crystal	case	method	remark	ΔE_rxn of the bare slab with NH3, evolving H2O, per O exchanged for NH (negative if exothermic) [eV]
unsupported 8-cation-layer (011) slab cleaved from ferroelectric o-ZrO2 (Pca21)	bulk P along [001], NH-substituted surfaces (3 O replaced per 38 Å² on each)	one-shot HSE06 on r2SCAN+rVV10 orbitals and geometries	not checked against measurements; includes the effect of the field from its faces' net charge; it may have no barrier to the lower form; rough, as the bare film leaves this phase; only metastable	1.261